Calculated properties

Within r²SCAN + SOC, Fe6GaGe (P-6m2) is found to have a MAE per unit volume of -1.19 MJ/m³, a magnetic anisotropy energy (MAE) of -0.12 meV per magnetic atom and a magnetization due to electron spin of 1.79 T.
Within DFT (r2SCAN), Rh5PdGa4 (P4/mmm) is found to have a CIELAB lightness L* of 78, a colour parameter a* of -1, a CIELAB b* (+ yellow, − blue) of 3 and a C* value in CIELAB color space of 3.
Within DFT (r2SCAN), Sc3RhPd2Ga3 (P-62m) is found to have a product of resistivity and electron mean free path along the least favourable axis of 18.3 ×10⁻¹⁶ Ω m².
Within r²SCAN + SOC, CaTa2O6 (Fm-3m) is found to have a coefficient α of the linear-in-k spin splitting in the conduction band of 0.00 eV Å.
Zr5Ru4Pt (P4/mmm) was studied in DFT (r2SCAN), where its optical absorption per unit volume of a small spherical particle in water between 400 and 700 nm equals 12 μm²/μm³ and its optical absorption per unit volume of a small spherical particle in water between 700 and 1350 nm equals 5.4 μm²/μm³.
Within r²SCAN+rVV10 shifted to the HSE06 gap, Li4PrEr3Te8 (R-3m) is found to have a n∞ of 2.78, an optical permittivity ε_opt of 7.74, an index of refraction at 589 nm of 3.19, a Δn(λ → ∞) of 0.137, a Δn at 589 nm of 0.278 and an optical absorption edge at 1 μm⁻¹ (direct transitions only) of 2.60 eV.
Within r²SCAN+rVV10, Ba3MnUS6 (R-3c) is found to have a largest sphere-integrated spin magnetisation of 4.29 μB and a ΔE (lowest non-altermagnetic order minus lowest altermagnetic order) of -17 meV per magnetic atom.
Within DFT (r2SCAN), Cu2HgS (I-42d) is found to have a convex hull distance ΔE_hull of 74 meV/atom, a cohesive energy (E_coh) of 2.89 eV per atom, a ρ of 6.99 g/cc and a formation enthalpy with spin-orbit coupling of -0.087 eV per atom.